Pb2F2ClBr (P4mm), +3% uniaxial strain along [100], other dimensions held by DFT-PBE => conduction-band effective mass 0.47 m_0
CaAl2ZrO6 (P4/mmm) by DFT-PBEsol => conduction-band effective mass 0.59 m_0
Mg3H4O5 (P-3m1), +2.4% uniaxial strain along [1-100], other dimensions held by PBEsol+D3 => conduction-band effective mass 0.41 m_0
ScInN2 (P4/mmm) by DFT (r2SCAN) => conduction-band effective mass 0.13 m_0
gallium monophosphide (R-3m) by DFT-PBEsol => conduction-band effective mass 0.27 m_0 [lab value: GaP (F-43m): electron mass = 0.35 m_e (298 K)]
alpha-HGaO2 by DFT-PBE => conduction-band effective mass 0.30 m_0
LaLuAl2O6 (I-42m) by DFT-PBE => conduction-band effective mass 0.76 m_0
matlockite (PbFCl) (P4/nmm), +3% biaxial strain in the (001) plane, other dimensions held by WC => conduction-band effective mass 0.47 m_0
Sn4S2SeTe (Pm), +0.5% biaxial strain in the (100) plane by GLLB-SC => conduction-band effective mass 0.24 m_0
Sb2S2Te (I4_1md) by vdW-DF2 => conduction-band effective mass 0.55 m_0
rhombohedral BiAlO3 (R3c), -2.25% biaxial strain in the (0001) plane by r²SCAN+D4 => conduction-band effective mass 0.35 m_0
zinc telluride (P6_3mc) by DFT-PBE => conduction-band effective mass 0.09 m_0 [lab value: ZnTe (cubic (Td), F-43m): electron mass = 0.12 m_e (single crystal)]